Calculated properties

[PBE+U] EuPd2Si in Pnma: magnetic moment = 1.8 Bohr magnetons per atom
[r2SCAN] tetragonal Co8MoNb2Ti in P-4m2, No. 115, (100)-plane biaxial strain: -1% (remark: doubtful): magnetic moment = 1.1 Bohr magnetons per atom
[LDA] orthorhombic Ni2CoFe in Pmm2, No. 25, +1% [001] uniaxial strain: magnetic moment = 1.4 Bohr magnetons per atom
[PW91+U] InSbNi2O6 in R3: magnetic moment = 0.0 Bohr magnetons per atom